Calculated properties

Crystal  Functional  Remark  Result
orthorhombic CaZrO₃(100)/bcc W(110)  r2SCAN+rVV10  this method missed its lab check  out-of-plane static dielectric constant of the film 27.9
perovskite NdScO₃(100) with a pyrochlore La₂Zr₂O₇(110) overlayer  r2SCAN+rVV10 with HSE06 band edges  4f levels left out  valence-band edge of La₂Zr₂O₇ above that of NdScO₃ 0.25 eV; conduction-band edge of La₂Zr₂O₇ above that of NdScO₃ -0.32 eV
interface between Ru(0001) and PbWO₄(101) (scheelite structure)  r2SCAN+rVV10  -  interfacial distance 2.04 angstrom
junction between In₀.₇₅Al₀.₂₅As₀.₆₂₅P₀.₃₇₅ and InP, (001) orientation, at the in-plane lattice constant of InP  HSE06 + SOC  -  conduction-band edge of InP above that of In₀.₇₅Al₀.₂₅As₀.₆₂₅P₀.₃₇₅ -0.042 eV; valence-band edge of In₀.₇₅Al₀.₂₅As₀.₆₂₅P₀.₃₇₅ above that of InP 0.192 eV; theoretical Eg(In₀.₇₅Al₀.₂₅As₀.₆₂₅P₀.₃₇₅) 1.234 eV; theoretical Eg(InP) 1.384 eV
tetragonal NbAs(101)/hexagonal MoTe₂(0001)  r2SCAN+rVV10  this method failed a lab check: work of separation  work per unit area to separate the interface into two free surfaces 0.62 J m-2
hexagonal NbSe₂(0001) deposited on trigonal CaMg₂As₂(0001)  r2SCAN+rVV10 with HSE06 band edges  this method failed a lab check: a barrier's change between two metals on one substrate  n-type Schottky barrier 1.79 eV; p-type Schottky barrier 0.05 eV
K0.5Ag0.5NbO3/Sr0.5Pb0.5Ti0.25Ge0.75O3 on SrTiO3(001)  a dielectric-dependent hybrid + SOC  -  valence-band edge of K₀.₅Ag₀.₅NbO₃ above that of Sr₀.₅Pb₀.₅Ti₀.₂₅Ge₀.₇₅O₃ -0.358 eV; theoretical Eg(K₀.₅Ag₀.₅NbO₃) 2.588 eV; theoretical Eg(Sr₀.₅Pb₀.₅Ti₀.₂₅Ge₀.₇₅O₃) 3.180 eV
orthorhombic TiSi(210) deposited on β-TeO₃(01-12)  r2SCAN+rVV10 with HSE06 band edges  this method failed a lab check: a barrier's change between two metals on one substrate  n-type Schottky barrier -0.32 eV; p-type Schottky barrier 3.47 eV
tetragonal AgGaS₂(101)/rhombohedral GeTe(11-20)  r2SCAN+rVV10  -  work per unit area to separate the interface into two free surfaces 0.60 J m-2; shortest interatomic distance across the interface 2.43 angstrom; interface dipole 0.14 eV
MgAl₂S₄/HfNI bilayer  r2SCAN+rVV10 with HSE06 band edges  this method failed a lab check: barrier for holes  valence-band edge of HfNI above that of MgAl₂S₄ 0.739 eV
CoSi on AlGaAs2(001)  r²SCAN  -  specific interface energy γi 1.88 J m-2
interface between Cu(001) and BiOCl(001) (matlockite structure)  r2SCAN+rVV10  this method failed a lab check: a work of adhesion's change between two substrates  reversible work per unit area to separate the interface into two free surfaces 0.53 J m-2; work of adhesion (capped at twice the metal surface energy) 0.53 J m-2; angle of contact 138 deg
monoclinic Pd₅B₂(100)/α-Pt₂Si(112)  r2SCAN+rVV10  -  work per unit area to separate the interface into two free surfaces 2.93 J m-2; shortest interatomic distance across the interface 2.28 angstrom; Φ(Pd₅B₂) − Φ(Pt₂Si) -0.50 eV
body-centered tetragonal In(101)/tetragonal NbO₂(100)  r2SCAN+rVV10  this method failed a lab check: work of separation  work per unit area to separate the interface into two free surfaces 0.59 J m-2
B2 HoMg(111) deposited on InSe(0001) [P6₃/mmc]  r2SCAN+rVV10 with HSE06 band edges  this method failed a lab check: a barrier's change between two metals on one substrate; 4f levels left out  n-type Schottky barrier 0.79 eV; p-type Schottky barrier 0.33 eV
Ia-3 In2O3(100) on C2/c LuNbO4(010)  r2SCAN+rVV10 with HSE06 band edges  -  valence-band edge of In₂O₃ above that of LuNbO₄ 0.32 eV; conduction-band edge of In₂O₃ above that of LuNbO₄ -2.28 eV